Computed values

Na2FeCuAs2 [Ibam]
functional: DFT-r2SCAN
density: 4.65 g cm⁻³
E_compound − E_competing phases: -36 meV per atom
cohesive energy per atom: 3.16 eV per atom
density of states at the Fermi level: 0.03 per eV per atom

Eu3Pd2 [R-3, #148]
functional: DFT-r2SCAN
density: 8.04 g cm⁻³
cohesive energy per atom: 3.58 eV per atom
density of states at the Fermi level: 0.76 per eV per atom

Hf2NbV6 [P-3m1, #164]
functional: DFT-PBE
density: 8.75 g cm⁻³
E_compound − E_competing phases: 25 meV per atom
cohesive energy per atom: 5.78 eV per atom
density of states at the Fermi level: 2.26 per eV per atom

MnCrGeO6 [Pnc2, #30]
functional: r2SCAN+U
density: 5.52 g cm⁻³
E_compound − E_competing phases: 53 meV per atom

RbSrTiNbO6 [Pmn2_1, #31]
functional: DFT-r2SCAN
density: 5.31 g cm⁻³
E_compound − E_competing phases: 19 meV per atom
cohesive energy per atom: 6.14 eV per atom

Cu2BeGeSe4 [I-42m, #121]
functional: DFT-r2SCAN
density: 5.36 g cm⁻³
E_compound − E_competing phases: 36 meV per atom
cohesive energy per atom: 3.63 eV per atom
density of states at the Fermi level: 0.02 per eV per atom

HgCdAsBr [P2/m]
functional: r2SCAN+rVV10
density: 6.62 g cm⁻³
E_compound − E_competing phases: 27 meV per atom
cohesive energy per atom: 2.07 eV per atom

SrAcTi2O6 [Fm-3m]
functional: r2SCAN+U
density: 6.77 g cm⁻³
E_compound − E_competing phases: -1 meV per atom
density of states at the Fermi level: 0.17 per eV per atom

V2B2C [R-3m, #166]
functional: DFT-r2SCAN
density: 5.44 g cm⁻³
E_compound − E_competing phases: 101 meV per atom
cohesive energy per atom: 6.50 eV per atom
density of states at the Fermi level: 0.57 per eV per atom

Ca5CdPb3 [P-62m], no spin
functional: DFT-r2SCAN
density: 5.70 g cm⁻³
cohesive energy per atom: 2.83 eV per atom
density of states at the Fermi level: 0.67 per eV per atom

In2CrWO6 [R-3]
functional: DFT-r2SCAN
density: 7.81 g cm⁻³
E_compound − E_competing phases: 265 meV per atom
cohesive energy per atom: 5.08 eV per atom
density of states at the Fermi level: 0.27 per eV per atom

Cr3B4 [Immm, #71], without spin polarization
functional: DFT-r2SCAN
density: 6.02 g cm⁻³
cohesive energy per atom: 5.39 eV per atom
density of states at the Fermi level: 0.58 per eV per atom
experiment: Cr3B4 (orthorhombic, D7b type, Immm): density = 5.8 g/cm³ (calculated from lattice constants)

RbZrSbO5 [Pnma, #62]
functional: DFT-r2SCAN
density: 4.96 g cm⁻³
E_compound − E_competing phases: 88 meV per atom
cohesive energy per atom: 5.30 eV per atom

Sr2CrCl6 [P-1, #2]
functional: r2SCAN+rVV10
density: 2.99 g cm⁻³
cohesive energy per atom: 4.11 eV per atom

Na2IrO4 [P-1, #2]
functional: DFT-r2SCAN
density: 5.37 g cm⁻³
E_compound − E_competing phases: 26 meV per atom
cohesive energy per atom: 4.20 eV per atom

Ni4SiSe [I4/mmm, #139]
functional: r2SCAN+rVV10
density: 7.45 g cm⁻³
cohesive energy per atom: 4.96 eV per atom
density of states at the Fermi level: 0.402 per eV per atom